phonons at Γ and the response to a field (r²SCAN) run on La4In4O11 (space group P1) finished: static dielectric constant ε_s (AMSET input) = 39.3, effective polar-mode energy E_po = 49 meV
phonons alone in r²SCAN, at 300 K run on ZrNb3Al2C2 (space group P3m1) finished: electronic mean free path ℓ at T = 300 K = 6.4 nm, resistivity due to electron-phonon scattering at 300 K = 30.24 μΩ-cm
r²SCAN, with independent particles run on Nb3B3C (space group Cmcm) finished: imaginary part of the film's refractive index at 365 nm = 2.59, film refractive index at 365 nm = 2.42
r2SCAN run on SrMn2P2 (space group I4/mmm) finished: G = 29 GPa, Young modulus = 74 GPa
Ziman's formula (on r²SCAN's electron-phonon coupling, with PBEsol's spin-orbit correction) run on HfNb3C4 (space group Pm-3m) finished: (1/ρ)(dρ/dT) of the phonon-limited resistivity at 300 K in r2SCAN with any SOC correction = 0.402 % per K
phonons at Γ and the response to a field (r²SCAN+rVV10) run on CaB2C6 (space group Fmm2) finished: static dielectric constant ε_s (AMSET input) = 14.1, effective polar-mode energy E_po = 40 meV
r2SCAN run on KTbGeS4 (space group P21) finished: calculated density = 3.69 g/cm3, energy relative to competing phases = -25 meV/atom
r2SCAN run on Sc2Te (space group Pnma) finished: net magnetic moment μ = 0.00 μ_B/atom
an independent-particle absorption spectrum (r²SCAN, shifted to HSE06's gap) run on Li2W2O7 (space group P-1), gap: HSE06, wavelength: 589, thickness: 500 finished: computed absorption onset relative to the band gap = 0.10 eV, 589 nm refractive index = 2.03, 589 nm birefringence = 0.115
HSE06 run on O3-type NaCrS2 (space group R-3m) finished: computed VBM–CBM gap = 2.35 eV
r2SCAN run on eta-Hf3N2 (space group R-3m) finished: G = 152 GPa, Young modulus = 371 GPa
r2SCAN run on SrZn (space group Cmcm) finished: E_f = -0.20 eV/atom
r2SCAN run on K2Au7Cd12 (space group P-6) finished: E_f = -0.24 eV/atom
B3LYP run on Cu2CdGeTe2S2 (space group C2) finished: net magnetic moment μ = 0.00 μ_B/atom
r²SCAN+rVV10 run on Sc4Sb3Te (space group Pm-3m) finished: computed VBM–CBM gap = 0.00 eV
r²SCAN+rVV10 run on (10-12) Y2ScS3 surface (space group P-3m1) finished: surface energy per unit area = 0.79 J/m²